Computed values

[r2SCAN] SnSiO3 in P2/c, at 600 K: 100 × F_cubic/F_harmonic at classical thermal displacements = 19, 100 × τ_4ph⁻¹/τ_total⁻¹ for heat-carrying modes = 33, tunnelling contribution as a percentage of thermal conductivity = 71
[r2SCAN] silver indium oxide (AgIn5O8) in F-43m, no. 216, at 300 K: median mean free path (MFP) of heat-conducting phonons = 5.1 nm, median heat-carrier speed = 2.0 km s⁻¹, median relaxation time of heat-carrying phonons = 3.0 ps
[r2SCAN] CoEuOS in P63mc, no. 186, at 300 K: lattice thermal conductivity κL in the a direction = 10 W/mK, lattice thermal conductivity along [010] = 10 W/mK, c-axis lattice thermal conductivity = 5.7 W/mK
[r2SCAN+rVV10] strontium indium arsenide (Sr3In2As4) in Pnnm, no. 58, at 300 K: median speed of heat-carrying phonons along the lowest-κ direction = 1.4 km s⁻¹, median relaxation time of heat-carrying phonons along the lowest-κ direction = 13 ps